Calculated properties

Crystal  System  Method  Electronic density of states near the Fermi level (within about 0.2 eV) [states/eV per atom]
β-niobium subcarbide(10-10) surface  15.6 Å film  DFT (PBEsol)  0.544